Simulation summary

Calculations on P on Al's site in alpha-Al2O3 in R-3c (charge -1, spin 1/2, about C3 symmetry, nucleus: Al with 6 O at 1.84 to 1.98 Å, 3.19 Å from the atom with the most spin, mean of 3 alike) with DD-PBE0 on HSE06 geometries yield an e²qQ/h of ²⁷Al of -4.00 MHz and a spin-up minus spin-down electron count in the atom's Voronoi cell of 0.000 electrons.

Calculations on the gas-phase dissociation α-terpinene → C10H15 (SMILES C[C](C)C1=CC=C(C)CC1) + H (parent molecule: 1-isopropyl-4-methyl-1,3-cyclohexadiene) with CCSD(T)//ωB97X-D3(BJ) (remark: not checked against measurements) yield a bond dissociation energy (BDE) at 0 K of 3.36 eV.

With ωB97X-D3(BJ), we obtain for gaseous PO2(OH)⁺ (doublet, cation of: hydroxodioxophosphorus) a shortest centre–ligand P–O bond distance of 1.432 Å, a longest P–O distance from the central atom to a ligand of 1.549 Å, a min ∠O-P-O of 107 degrees and a max. bond angle O-P-O of 132 degrees.

Calculations on a freestanding (001)-oriented Hf$_{0.5}$Zr$_{0.5}$O$_{2}$ thin film 6 cation layers thick, cut from the ferroelectric orthorhombic Pca2_1 phase (polar axis c, Hf and Zr in alternate planes, with 2 H2O taken up on each face per 26 Å² cell, faces named by its polarization as cut) with r²SCAN+rVV10 (remark: not checked against measurements; the film left that phase as it relaxed, and what it became depends on the search) yield a mean QTAIM charge of the cations in cation plane 1 from the surface at the positive end of the polarization of 2.66 e, a mean QTAIM charge of the cations in cation plane 2 from the surface at the positive end of the polarization of 2.66 e, a mean QTAIM charge of the cations in cation plane 3 from the surface at the positive end of the polarization of 2.66 e, a mean QTAIM charge of the cations in cation plane 4 from the surface at the positive end of the polarization of 2.66 e, a mean QTAIM charge of the cations in cation plane 5 from the surface at the positive end of the polarization of 2.66 e and a mean QTAIM charge of the cations in cation plane 6 from the surface at the positive end of the polarization of 2.66 e.